First-principles data

Formula, System, Theory, Remark, Result
β-Si3N4(0001) with 6.0 Cl and 6.0 NH per nm², "etch step (*N)2(*NH)SiCl + H2O(g) → (*N)(*NH)SiCl(OH) + *NH (H2O breaking the Si-N back bond (to *N)), 1.50 nm² cell", HSE06-D3(BJ)//r2SCAN+rVV10 with a ωB97M-V cluster correction, r2SCAN+rVV10 missed its lab check on barriers, activation energy from the adsorbed state 2.47 eV; transition-state energy minus the sum of the isolated reactant energies 2.32 eV; back-reaction barrier 1.75 eV
clean Si(111)-(2×2) adatom–rest-atom surface, "etch step CCl4(g) → CCl3 (on 1 Si) + Cl (on 1 Si) (CCl4 breaking its C-Cl bond), surface area of 1.54 nm² per cell", RPBE//r2SCAN+rVV10, not checked against measurements, "activation energy from the adsorbed state 0.07 eV; relative energy of the transition state, with the separated reactants as zero 0.28 eV; transition-state energy relative to the final state, ETS − EFS 3.08 eV; overall barrier height, max(Ej − Ei) for state j after state i 0.28 eV"
"hydroxylated anatase TiO2(001), with 4.7 terminal OH per nm²", "reaction O-Ti(NMe2)3* → O-TiH(NMe2)2* + MeN=CH2 (β-hydride elimination; following O-H* + Ti(NMe2)4 → O-Ti(NMe2)3* + HNMe2; the grafted Ti is bonded to one O of the surface), 1.28 nm² cell", HSE06-D3(BJ)//r2SCAN+rVV10, not checked against measurements; the saddle may be that of another motion; the starting surface has a lower form, "activation energy 2.25 eV; backward barrier from the adsorbed products 0.45 eV; overall reaction barrier, maximum energy rise from any state to a subsequent state, including product desorption 2.64 eV"
α-cristobalite SiO2(101) surface with a single-silanol density of 4.9 nm⁻², "reaction O-Sb(OEt)2* + H → O-Sb(OEt)(OCHMe)* + H2 (hydrogen abstraction by a radical; following O-H* + Sb(OEt)3 → O-Sb(OEt)2* + EtOH; the grafted Sb is bonded to one O of the surface), A = 1.63 nm² per surface cell", r2SCAN+rVV10, not checked against measurements, "activation energy from the adsorbed state 0.02 eV; ΔE‡ measured from the infinitely separated reactants -0.05 eV; backward barrier from the adsorbed products 0.51 eV; overall reaction barrier, maximum energy rise from any state to a subsequent state, including product desorption 0.06 eV"
H-terminated Ge(111) (one H per surface Ge atom), "etch step (*Ge)SiH(OH)2 + HCl(g) → *GeH + SiHCl(OH)2(g) (HCl breaking the last Si-Ge back bond), simulation cell of 1.25 nm²", HSE06-D3(BJ)//r2SCAN+rVV10 with a CCSD(T) cluster correction, r2SCAN+rVV10 missed its lab check on barriers, activation energy from the adsorbed state 1.48 eV; transition-state energy minus the sum of the isolated reactant energies 1.19 eV; backward barrier from the surface-bound products 2.10 eV
"hydroxylated α-Al2O3(0001), with 15.3 bridging OH per nm²", "reaction O-AlMeCl* + O → O-AlCl(CH2)* + OH (hydrogen abstraction by a radical; following O-H* + AlMe2Cl → O-AlMeCl* + CH4; the grafted Al is bonded to one O and two OH of the surface), 1.37 nm² cell", rev-vdW-DF2//r2SCAN+rVV10, not checked against measurements, activation energy from the adsorbed state 0.23 eV; energy of the activated complex with the isolated reactants taken as zero -0.52 eV; backward activation energy from the adsorbed product complex 0.69 eV; effective barrier with desorption included (largest climb from any state to a later one along the reaction path) 0.89 eV
unpassivated Ru(0001) surface, "reaction Pt(MeCp)Me3 → Pt(MeCp)Me2* + Me* (dissociative adsorption), A = 1.01 nm² per surface cell", RPBE//r2SCAN+rVV10, r2SCAN+rVV10 missed its lab check on barriers; a barrierless path may exist; a higher saddle may lie on the way; a lower path may exist; the path was followed in a higher electronic state, activation energy from the adsorbed state 0.43 eV
Cl/Si0.5Ge0.5(100)-(2×1) at a coverage of one Cl on each dimer atom, "etch step (*Ge)2GeCl2 + HCl(g) → (*Ge)GeCl3 + *GeH (HCl breaking the Ge-Ge back bond; once the site has reacted with 1 HCl), reacting Ge initially bonded to two Cl (2.17, 2.18 Å) and two Ge (2.45, 2.46 Å), breaking the 2.46 Å bond, cell area 1.22 nm²", HSE06-D3(BJ)//r2SCAN+rVV10 with a ωB97M-V cluster correction, r2SCAN+rVV10 missed its lab check on barriers; includes the strain of a crowded layer; one random arrangement of the alloy, "activation energy from the adsorbed state 2.05 eV; transition-state energy minus the sum of the isolated reactant energies 1.87 eV; back-reaction barrier 2.03 eV; Ea,overall (largest value of later-state energy minus earlier-state energy) 2.05 eV"
"hydroxylated monoclinic HfO2 (-111) with terminal OH, bridging OH and H2O densities of 2.3, 2.3 and 2.3 nm⁻² respectively", "reaction O-H* + WF6 → O-WF5* + HF (first ligand exchange), in-plane supercell area of 1.31 nm²", r2SCAN+rVV10, this method missed its lab check on barriers; a higher saddle may lie on the way, activation energy from the adsorbed state 1.11 eV; energy of the activated complex with the isolated reactants taken as zero -1.68 eV
"InGaZnO4 (amorphous, OH coverage 6.9 nm⁻²)", "reaction O-H* + Si2H6 → O-SiH3* + SiH4 (first ligand exchange), in-plane supercell area of 1.16 nm²", RPBE//r2SCAN+rVV10, r2SCAN+rVV10 missed its lab check on barriers; one patch of a glass that a learned potential made, activation energy from the adsorbed state 1.40 eV; energy of the activated complex with the isolated reactants taken as zero 1.63 eV; backward activation energy from the adsorbed product complex 2.09 eV; effective barrier with desorption included (largest climb from any state to a later one along the reaction path) 1.63 eV
"fluorinated m-ZrO2(-111), F areal density 18.0 × 10¹⁴ cm⁻²", "ligand transfer F* + Zn(C2H5)2 → C2H5* + ZnF(C2H5), which hands C2H5 to a top Zr atom (originally bonded to 5 F and 3 O), surface area of 1.33 nm² per cell", r2SCAN+rVV10, "this method missed its lab check on barriers; the starting site has a lower form; the surface is metastable, as it has a lower form", "activation energy from the adsorbed state 0.75 eV; relative energy of the transition state, with the separated reactants as zero 0.16 eV; backward barrier from the adsorbed product state 0.26 eV; overall activation energy with desorption included, taken as the largest climb from any state to a later one 1.59 eV"
"clean Si0.75Ge0.25(001)-(2×1), coherently strained to the Si lattice constant (−1.0%)", "reaction Te (adatom) + Si (top layer) → Te (top layer) + Si (adatom) (an adatom's exchange into the top layer), A = 2.36 nm² per surface cell", r2SCAN+rVV10, not checked against measurements; a bare dimer is flat rather than buckled in some state; one random arrangement of the alloy, "barrier height with respect to an intermediate 1.97 eV; reverse barrier height Eb,rev 1.03 eV"